First-principles data

At the DFT (r2SCAN) level, orthorhombic LaCeCoNiN in Imma, #74 (remark: doubtful) shows a formation energy from the elements of -0.6 eV/atom.
According to DFT-LDA, orthorhombic Ba₂Sr₃Au₂O₈ in Fmm2, #42 (remark: doubtful: it includes the strain energy of another functional's geometry) has an E_mix (ref. Ba₅Au₂O₈ and Sr₅Au₂O₈, both I4/mmm) of -2.594 meV/atom.
At the DFT (r2SCAN) level, a (112̄0)-oriented rhombohedral ordered In₀.₆Al₀.₄P₀.₂Sb₀.₈ surface in R3m, #160 (slab thickness = 6.6 Å) shows an EA of 4.5 eV.
According to hybrid DFT (HSE06), orthorhombic Li₂CuAs in Cmcm, #63 (remark: doubtful) has a theoretical band gap Eg of 0.5 eV.
According to SCAN+rVV10, a (010)-oriented orthorhombic IrPTe surface in Pca2₁, #29 (slab thickness = 6.1 Å) (remark: doubtful: it includes the strain energy of another functional's geometry) has a surface formation energy of 1.1 J m-2.
At the DFT (r2SCAN) level, a (110)-oriented tetragonal IrCu surface in P4/nmm, #129 (slab thickness = 7.7 Å) shows a vacuum work function of 5.2 eV.
At the DFT (r2SCAN) level, a neutral vacancy on the Ba sublattice (V_{Ba}) in cubic Ba₂YHfO₆ in Fm3̄m, #225 (periodic cell with 40 atoms) shows a density of electronic states g(E) within roughly 0.4 eV on either side of the Fermi level of 0.926 states/eV per atom.
According to DFT (PBEsol), a neutral vacancy on the Ag sublattice (V_{Ag}) (site 1 of 4) in triclinic Ag₇In₃ in P1̄, #2 (periodic cell with 30 atoms) has a density of electronic states g(E) within roughly 0.4 eV on either side of the Fermi level of 0.294 states/eV per atom.
According to N12, a Sb substitutional on Bi (Sb_{Bi}) in hexagonal Ti₆ZnBi in P6̄m2, #187 (substitution level 1/6) (remark: doubtful: it includes the strain energy of another functional's geometry) has a ΔE_sub of -1.4 eV.
At the hybrid DFT (HSE06) level, rhombohedral ordered ScGa₀.₅Al₀.₅O₃ in R3̄, #148 shows a hole effective mass (harmonic mean over directions) of 1.145 m_e.
At the r2SCAN+rVV10 level, a neutral vacancy on the Ge sublattice (V_{Ge}) (next to 1 Ge, 2 Si and 1 Sn) in monoclinic ordered Sn₀.₀₆₂₅Ge₀.₁₂₅Si₀.₈₁₂₅ in Cm, #8 (periodic cell with 32 atoms) shows a theoretical energy gap between occupied and unoccupied states of 0.000 eV.
At the BEEF-vdW level, cubic CsVCl₆ in F4̄3m, #216 (remark: doubtful: it includes the strain energy of another functional's geometry) shows a formation energy from the elements of -1.4 eV/atom.
According to DFT (r2SCAN), N substituting for O (site 1 of 3) in γ-Ti3O5 in C2/c (1 in 20) has a density of electronic states g(E) within roughly 0.4 eV on either side of the Fermi level of 0.587 states/eV per atom.
According to hybrid DFT (HSE06), a (110)-oriented tetragonal Y₄NbN₅ surface in I4, #79 (slab thickness = 5.3 Å) has a theoretical band gap Eg of 0.0 eV.
According to hybrid DFT (HSE06), a (010)-oriented orthorhombic Hf₂TiN surface in Immm, #71 (slab thickness = 8.1 Å) has a vacuum work function of 3.3 eV.
According to DFT (r2SCAN), a (001)-oriented tetragonal YNi₄P₂ surface in P4₂/mnm, #136 (slab thickness = 7.1 Å) has a theoretical band gap Eg of 0.0 eV.
According to hybrid DFT (HSE06), the (110) surface of MnPdGa2 in P4/mmm (7.9 Å film) (remark: doubtful) has a vacuum work function of 4.6 eV.
According to hybrid DFT (HSE06), a Ga substitutional on Al (Ga_{Al}) in orthorhombic MgAlNO in Pca2₁, #29 (25% Ga doping) has a theoretical largest energy gap near the Fermi level of 4.134 eV and a theoretical energy gap between occupied and unoccupied states of 4.134 eV.
At the DFT (r2SCAN) level, the (11-20) surface of PtNiAgAl3 in P3m1 (4.3 Å film) shows a surface formation energy of 1.5 J m-2.
According to WC, fluorite-type PtSn2 in Fm-3m has a density of electronic states g(E) within roughly 0.2 eV on either side of the Fermi level of 0.356 states/eV per atom and an average band velocity magnitude at EF of 8.765 10⁵ m/s.
At the DFT (r2SCAN) level, a Mo substitutional on Fe (Mo_{Fe}) (site 2 of 5) in tetragonal MnFe₅PdNi₃ in P4mm, #99 (10% Mo doping) shows a lattice parameter a of 2.593 Å, a c-axis lattice parameter of 18.21 Å, a mean distance between the dopant and its 12 nearest neighbours of 2.575 Å and a volume change per atom of 0.952 %.
At the DFT (PBEsol) level, the (10-10) surface of RhAuSn2 in P-3m1 (10.8 Å film) shows a surface formation energy of 1.0 J m-2.
According to MACE-MPA-0 (machine-learned potential), a neutral vacancy on the Ba sublattice (V_{Ba}) in hexagonal BaLaTe₂ in P6₃/mmc, #194 (pure-element reservoirs, 32-atom supercell) has a formation energy of 1.6 eV.
At the MACE-MPA-0 (machine-learned potential) level, a neutral vacancy on the C sublattice (V_{C}) (site 2 of 5) in monoclinic Zr₃TiMoC₅ in Cm, #8 (pure-element reservoirs, 30-atom supercell) shows a formation energy of 0.5 eV.